Formula  Space group  Case  Theory  Remark  Energy of another magnetic state above this one, with antiparallel moments [eV]
cubic Ir  Fm-3m  complex of two manganese atoms replacing two iridium atoms, 108-site supercell, 3.82 Å apart, on lattice sites 3.85 Å apart, sharing 4 host neighbours, parallel moments  r2SCAN  not checked against measurements  0.037